Calculated properties

DFT-PBEsol gives the (100) facet of Cd5S3SeTe (Imm2, no. 44) (6.4 Å slab) a surface energy σ of 0.38 J/m².
DFT-HSE06 gives the (11-20) surface of InGa4As3Sb2 (R3m) (4.2 Å film) (remark: doubtful: it includes the strain energy of another functional's geometry) a surface energy σ of 0.42 J/m².
DFT (LDA) gives the (100) facet of RbLi2F3 (Immm, no. 71) (9.6 Å slab) (remark: doubtful: it includes the strain energy of another functional's geometry) a surface energy σ of 0.56 J/m².
DFT-PBEsol predicts that the (100) facet of K3F2Br (Immm, no. 71) (8.5 Å slab) has a surface energy σ of 0.28 J/m².
MEAM (force field) gives the (001) facet of CoPd2 (Immm, no. 71) (12.1 Å slab) a surface energy σ of 1.95 J/m².
PET-OMat-S (machine-learned potential) predicts that the (100) facet of MnNi2Cu (I4/mmm, no. 139) (5.4 Å slab) has a surface energy σ of 2.10 J/m².
SevenNet-0 (machine-learned potential) predicts that the (11-20) facet of CsLaTe2 (R-3m, no. 166) (14.1 Å slab) has a surface energy σ of 0.38 J/m².
optPBE-vdW predicts that the (001) surface of AuInTe2 (I-42m) (6.9 Å film) (remark: doubtful: it includes the strain energy of another functional's geometry) has a surface energy σ of 0.16 J/m².